amorphous SiO2 surface with an OH density of 4.1 nm⁻², reaction O-H* + Ru(chd)(CO)3 → O-Ru(CO)3(chd·H)* (Ru(chd)(CO)3 = tricarbonyl(1,3-cyclohexadiene)ruthenium) at a full inhibitor layer of trimethoxy(propyl)silane (bound by Si(nPr)(OMe)3 + H* → SiC5H13O2* + CH4O; 2.8 per nm²), 1.45 nm² cell, gas at 10 Pa
functional: transition-state theory on HSE06-D3(BJ)//r2SCAN+rVV10
remark: not checked against measurements; from a constrained structure, not a true saddle; one patch of a glass that a learned potential made; the final products' energy is unknown; the slab has a lower form; with estimated vibrations
log10 of the net rate per site in s⁻¹, ignoring competing reactions (150 °C): -68.7
log10 of the net rate per site in s⁻¹, ignoring competing reactions (250 °C): -55.9
log10 of the net rate per site in s⁻¹, ignoring competing reactions (350 °C): -47.2

amorphous Si3N4 with 4.3 NH2 and 4.3 NH per nm², reaction [C4H8O]* + Mo(PhEt)2 → [C4H8O]Mo(PhEt)* + PhEt (Mo(PhEt)2 = bis(ethylbenzene)molybdenum) at a full inhibitor layer of butanal (bound by butanal → C4H8O*; 0.9 per nm²), 1.16 nm² cell, gas at 10 Pa
functional: transition-state theory on HSE06-D3(BJ)//r2SCAN+rVV10
remark: not checked against measurements; crowded by its periodic images; from a constrained structure, not a true saddle; its edge-sharing tetrahedra may be unusually reactive; one patch of a glass that a learned potential made; the slab has a lower form; with estimated vibrations
log10 of the net rate per site in s⁻¹, ignoring competing reactions (150 °C): -17.8
log10 of the net rate per site in s⁻¹, ignoring competing reactions (250 °C): -14.9
log10 of the net rate per site in s⁻¹, ignoring competing reactions (350 °C): -13.0

bare Ru(0001) slab, reaction HBpin → C6H12BO2* + H* (by C-H scission; HBpin = pinacolborane), 1.01 nm² cell, gas at 10 Pa
functional: transition-state theory on rev-vdW-DF2//r2SCAN+rVV10
remark: this method missed its lab check on sticking probabilities; other bonds change too; with estimated vibrations
log10 of the net rate per site in s⁻¹, ignoring competing reactions (150 °C): 4.4
log10 of the net rate per site in s⁻¹, ignoring competing reactions (250 °C): 4.3
log10 of the net rate per site in s⁻¹, ignoring competing reactions (350 °C): 4.3
log10 of the net rate per site in s⁻¹, ignoring competing reactions (450 °C): 4.2

bare W(110) slab, reaction [C6H13S]* + HfCp(NMe2)3 → NMe2* + [C6H13S]Hf(C5H5)(NMe2)2 (HfCp(NMe2)3 = (cyclopentadienyl)tris(dimethylamido)hafnium) at a full inhibitor layer of hexanethiol (bound by HexSH → C6H13S* + ½ H2; 6.1 per nm²), 1.48 nm² cell, gas at 10 Pa
functional: transition-state theory on optB88-vdW//r2SCAN+rVV10
remark: not checked against measurements; from a constrained structure, not a true saddle; the final products' energy is unknown; with estimated vibrations
log10 of the net rate per site in s⁻¹, ignoring competing reactions (150 °C): -174.2
log10 of the net rate per site in s⁻¹, ignoring competing reactions (250 °C): -142.3
log10 of the net rate per site in s⁻¹, ignoring competing reactions (350 °C): -120.6